Crystal & Case & Theory & Remark & Result \\
\hline
clean GaAs(001) with the β2(2×4) reconstruction & reaction Ga(C2H5)3(g) → Ga(C2H5)2* + C2H5* (dissociative adsorption; Ga(C2H5)2 goes to the As atom and C2H5 to the Ga atom) at a threefold atom at the trench's edge and the dimer atom that it bears (bare Ga and bare As), 2.55 nm² surface cell & HSE06-D3(BJ)//r2SCAN+rVV10 & not checked against measurements & adsorption energy before reaction (negative if bound) -1.30 eV; reaction energy (from the separated reactants to the product) -1.95 eV \\
clean monoclinic HfO₂(1̄11) surface & surface Hf atom (bonded to 6 O, and to Br of the adsorbate; 1.1 Å below the adsorbate-free surface's top heavy atom) beside intact adsorbed HBr, surface coverage 0.76 nm⁻² & HSE06 ΔSCF on r2SCAN+rVV10 geometries & its lab check passed, but had no case like this; at best metastable, as a reacted form is lower; less sure for a transition metal in a compound & core-level Hf 4f7/2 binding-energy shift (relative to the substrate's own line) 0.31 eV \\
Ge & monovacancy, total spin moment of 1 μB in the -3 charge state and 0 μB in the -4 charge state & HISS & this method missed its lab check & transition level above valence band (-3/-4) 0.94 eV; transition level below conduction band (-3/-4) 0.12 eV \\
4H-SiC & silicon divacancy (Va_Si–Va_Si), kk configuration on Si sites, total magnetic moment 2 μ_B for q = 0 and 3 μ_B for q = -1 & HSE06 & the same atoms are lower as another defect; the spin is unsure; may be a broken-symmetry spin state; such energies were too low in their lab check & vertical emission energy if radiative (electron capture at charge 0) 1.09 eV; vertical photoionization energy (electron release from charge -1) 1.86 eV; vertical emission energy if radiative (hole capture at charge -1) 1.28 eV; vertical photoionization energy (hole release from charge 0) 2.05 eV \\
amorphous In-Ga-Zn oxide (In:Ga:Zn = 1:1:2) & Zn atom (bonded to 4 O at 1.94 to 2.09 Å), defect-free, quenched sample 6 & LAK on r2SCAN geometries & such values missed their lab check; a learned potential made the glass; the sign means little, as η is near 1 & quadrupole coupling C_Q of ⁶⁷Zn -9.3 MHz \\
amorphous 4:2:3 indium-gallium-zinc oxide & O atom (bonded to 1 In and 3 Zn; 3.82 Å from the defect) at an O vacancy holding two H (charge +2; as one H on metal and a hydroxyl; the missing O was bonded to 1 In, 1 Ga and 2 Zn; nearest metals Ga at 1.8 Å, Zn at 2.1 Å, In at 2.5 Å, Zn at 2.9 Å and Zn at 3.5 Å) & r²SCAN & such values missed their lab check; a learned potential made the glass & quadrupole coupling C_Q of ¹⁷O -1.31 MHz; field-gradient asymmetry η 0.71 \\
amorphous In-Ga-O with In:Ga = 3:1 & Ga atom (bonded to 4 O; 3.83 Å from the defect) at interstitial H (charge +1; as a hydroxyl; nearest metals In at 2.6 Å, In at 2.6 Å, Ga at 2.8 Å, In at 2.8 Å and In at 3.2 Å) & LAK on r2SCAN geometries & such values missed their lab check; a learned potential made the glass; includes a lasting rearrangement of the glass & quadrupole coupling C_Q of ⁷¹Ga -10.9 MHz \\
[RuO(O₂)(OH)₂(H₂O)](aq) & trigonal bipyramidal, triplet, ligand bound by 1 O; ligand, in any protonation state: peroxide & ωB97M-V/SMD//B3LYP-D4 with 12 explicit outer waters & a ligand is largely a radical, so the oxidation state is only formal & total intrinsic atomic orbital charge on the outer waters 0.26 e \\
rutile TiO2 with 1 B for Ti and 1 F for O in 8 formula units & lowest arrangement found, stress-free, space group P1, the ideal rutile cell's axes a ≤ b, single domain at 0 K and fixed strain & r2SCAN+rVV10 with PBEsol's Born charges and ε∞ & this method missed its lab check; the cell is polar, so this may be a frozen ferroelectric's response; undoped rutile TiO2 comes out much too soft & permittivity between fields of ±1 MV/cm (along b) 79.4; polarization induced by 1 MV/cm (along b, in the stiffer sense) 6.77 μC/cm²; energy density stored at 1 MV/cm (along b, in the stiffer sense) 3.33 J/cm³; polarization induced by 1 MV/cm (along b, in the softer sense) 7.10 μC/cm²; energy density stored at 1 MV/cm (along b, in the softer sense) 3.54 J/cm³ \\
atomic N adsorbed on bare cubic TaN(100), distorted & coverage of 0.65 nm⁻² & rev-vdW-DF2 & the thin slab distorts; the surface is metastable, as it has a lower form; a bond of the surface opens & shortest bond from adsorbate N to surface Ta 1.73 Å \\
an isolated pair of neutral Ar and Mn atoms & lowest electronic state found, spin-unrestricted & scalar-relativistic r2SCAN & - & net number of unpaired spins (1.8 Å apart) 5; net number of unpaired spins (2 Å apart) 5; net number of unpaired spins (2.2 Å apart) 5; net number of unpaired spins (2.4 Å apart) 5; net number of unpaired spins (2.6 Å apart) 5; net number of unpaired spins (2.8 Å apart) 5 \\
the reaction RhCl(PF3)2* + AlH2* → Rh(PF3)2* + AlH2Cl* on Al/Rh-terminated RhAl(110) & - & optB88-vdW//rev-vdW-DF2 & this method puts whole depositions too far uphill & reaction energy (each species adsorbed separately) -1.39 eV \\
first intermediate in the aqueous cleavage of the Si-Si bond of SiH2(OH)-Si(SiH3)3 (a cluster model of silicon) by F⁻ & 3 further explicit waters, etchant at 1 mol/L, associative path; at this point: adduct & B3LYP-D4/C-PCM & - & Si-Si distance (bond to the leaving group) 2.375 Å; Si-F distance (new bond) 1.866 Å; angle between the new bond and the bond to the leaving group 87 degrees \\
α-quartz SiO2(0001) with 9.7 geminal silanols per nm² & - & HSE06 ΔSCF on r2SCAN+rVV10 geometries & its lab check passed, but had no case like this & core-level Si 2p3/2 binding energy (interior line, about 5 Å deep, from the vacuum level, calibrated to one measured line) 108.74 eV; core-level O 1s binding energy (interior line, about 5 Å deep, from the vacuum level, calibrated to one measured line) 537.98 eV \\
clean RuAl(110) & surface Ru atom (bonded to 6 Al and 4 Ru, and to C and O of the adsorbate; 0.1 Å above the adsorbate-free surface's top heavy atom; one of 3 alike) beside intact adsorbed dicobalt hexacarbonyl tert-butylacetylene, surface coverage 1.00 nm⁻² & PBEsol ΔSCF on r2SCAN+rVV10 geometries & its lab check passed, but had no case like this; at best metastable, as a reacted form is lower & core-level Ru 3d5/2 binding-energy shift (relative to the substrate's own line) 0.29 eV \\
Langmuir–Hinshelwood reaction between Al(CH₃CH(CH₂)CH₃)2* and TiBr₄* giving Al(CH₃CH(CH₂)CH₃)2Br* and TiBr₃* on an Al-terminated γ-TiAl(110) slab & - & RPBE//rev-vdW-DF2 & this method puts whole depositions too far uphill; may include the slab's own magnetism & reaction energy (each species adsorbed separately) 0.11 eV \\